Computed values

Calculations on the (100) face of ordered Rb₀.₅Li₀.₅Br [No. 129] (10.0-Å-thick slab) with WC (remark: doubtful: it includes the strain energy of another functional's geometry) yield an E_surf of 0.15 J m-2.